First-principles data

- Ca2PdCu4Ge3 (P-4m2), neutral Ca vacancy (VCa), cell size N_atoms = 30: PBEsol density of states within about 0.4 eV of the Fermi level 0.421 states/eV per atom
- Hf2Pt3 (I4/mmm), (001) slab, 21.8 Å thin film: N12 (remark: doubtful: it includes the strain energy of another functional's geometry) surface energy 2.18 J/m²
- TiCoPtGa, slab cut parallel to the (100) plane, thickness ~10 Å, Al replacing the outermost Ga atoms: r2SCAN density of states within about 0.2 eV of the Fermi level 0.695 states/eV per atom
- MgHfZrZn (P4mm), (110) slab, 6.5 Å thin film: r²SCAN+SOC work function 3.68 eV
- MoPt3 (Pmmm), (110) slab, 6.8 Å thin film: r2SCAN density of states within about 0.2 eV of the Fermi level 0.803 states/eV per atom
- La3B2N4 (Immm), (100) slab, 7.2 Å thin film: SevenNet-0 (machine-learned potential) surface energy 0.74 J/m²
- WTiMo2S8 (P3m1), neutral W antisite on the Mo site (WMo) (site 2 of 2), relative to the pure elements, supercell of 36 atoms: rVV10 defect formation energy 0.18 eV
- Cs4CaF5 (I4/m), neutral Cs vacancy (VCs), cell size N_atoms = 30: PBEsol density of states within about 0.4 eV of the Fermi level 0.153 states/eV per atom
- Zr3MoN6 (Cmc21): PET-OMat-S (machine-learned potential) bulk modulus 171 GPa
- Mg5Y (R32), (10-10) slab, 8.0 Å thin film: vdW-DF-C09 work function 2.68 eV
- Pt5B2 (C2/c), (110) slab, 9.0 Å thin film: HSE06 (remark: doubtful: it includes the strain energy of another functional's geometry) surface energy 1.78 J/m²
- post-titanite CaGe2O5, Br at the O position (BrO) (site 1 of 4), 1 out of 20: HSE06 computed widest gap near the Fermi level 3.155 eV, computed gap between filled and empty levels 0.000 eV
- Ge2Si10H3, nanosheet, Cl substitution at the outermost H sites: PBEsol mean distance to the nearest neighbour 2.247 Å, height between the outermost atoms 14.60 Å, distance from a replaced site to the nearest atom of the rest of the film 2.056 Å
- TiTaNbRh (P4mm), (110) slab, 9.0 Å thin film: HSE06 computed band gap 0.00 eV
- YNbSi (P4/nmm): r2SCAN lattice constant a 4.016 Å, lattice constant c 7.753 Å
- WMoS3Te (R3m), Sb at the Te position (SbTe), 1 out of 4: r²SCAN+D3(BJ) computed widest gap near the Fermi level 0.304 eV, computed gap between filled and empty levels 0.000 eV